Crystal; System; Functional; Remark; Result
monoclinic hafnium(IV) oxide; substitutional C impurity at the O site, charge +3, spin 1/2, on the O site with 3 Hf at a mean 2.08 Å, about C1 symmetry, nucleus: O with 1 C at 1.38 Å and 2 Hf at 2.20 Å, 1.38 Å from the atom with the most spin; r2SCAN on HSE06 geometries; -; "¹⁷O quadrupole coupling constant -7.38 MHz; integrated spin magnetization in the atom's Voronoi volume 0.105 electrons"
α-quartz silicon(IV) oxide; Cu interstitial defect, charge +2, spin 1/2, about C1 symmetry, nucleus: O with 2 Si at 1.65 to 1.67 Å and 1 Cu at 2.23 Å, 2.23 Å from the atom with the most spin; HSE06; the sign means little, as η is near 1; "¹⁷O quadrupole coupling constant 4.68 MHz; electric field gradient asymmetry parameter 0.90"